When FeNi3Ir2 (space group P-1) is calculated with r2SCAN, the net magnetic moment is 0.00 μB per atom.
We ran r2SCAN on TiMnFeSb (space group F-43m) and found that its net magnetic moment is 1.08 μB per atom.
We ran r²SCAN+U on SrCa7Mn6Ti2O24 (space group Amm2) and found that its net magnetic moment is 0.00 μB per atom.
We ran r²SCAN+rVV10 on Cs2PuI4Br2 (space group C2/m) and found that its net magnetic moment is 0.00 μB per atom.
We ran r²SCAN+U on ZnCr2(PO4)2 (space group C2/c) and found that its net magnetic moment is 0.00 μB per atom.
When LaMo2F11 (space group Ibam) is calculated with r²SCAN+U, the net magnetic moment is 0.00 μB per atom.
We ran r2SCAN on Na3NpTi2S6 (space group C2/m) and found that its net magnetic moment is 0.50 μB per atom.
We ran r²SCAN+U on BaW(PO4)2 (space group C2/m) and found that its net magnetic moment is 0.00 μB per atom.
We ran r2SCAN on Y3Co3Ga8 (space group Immm) and found that its net magnetic moment is 0.00 μB per atom.
We ran r2SCAN on WCoRu2 (space group P4/mmm) and found that its net magnetic moment is 0.00 μB per atom.
We ran r2SCAN on Mn8Co2C (space group Pmmm) and found that its net magnetic moment is 0.00 μB per atom.
When KFeBr3 (space group Pnma) is calculated with r²SCAN+U+rVV10, the net magnetic moment is 0.00 μB per atom.
When Li2PdF5 (space group Cmcm) is calculated with r2SCAN, the net magnetic moment is 0.00 μB per atom.
When Ra2La4CuPtO10 (space group Cmmm) is calculated with r²SCAN+U, the net magnetic moment is 0.06 μB per atom.
We ran r2SCAN on Gd3VO7 (space group C222_1) and found that its net magnetic moment is 0.00 μB per atom.
When LiPbCeBr6 (space group P-31c) is calculated with r²SCAN+U, the net magnetic moment is 0.11 μB per atom.
When Li2NiSnO4 (space group I-4m2) is calculated with r²SCAN+U, the net magnetic moment is 0.00 μB per atom.
When FeInCrF6 (space group C2) is calculated with r²SCAN+U, the net magnetic moment is 0.78 μB per atom.
When CrMnB4 (space group P6/mmm) is calculated with r2SCAN, the net magnetic moment is 0.11 μB per atom.
When CoIrGaAl (space group P4mm) is calculated with r2SCAN, the net magnetic moment is 0.11 μB per atom.
We ran r2SCAN on VAl (space group P2_1/m) and found that its net magnetic moment is 0.00 μB per atom.
When Sc2Ti2CSb2 (space group I4/mmm) is calculated with r2SCAN, the net magnetic moment is 0.00 μB per atom.
We ran r2SCAN on Ti3Ir2Ge3 (space group P-62m) and found that its net magnetic moment is 0.05 μB per atom.
When LaEuPd4Si4 (space group P4/mmm) is calculated with r2SCAN, the net magnetic moment is 0.00 μB per atom.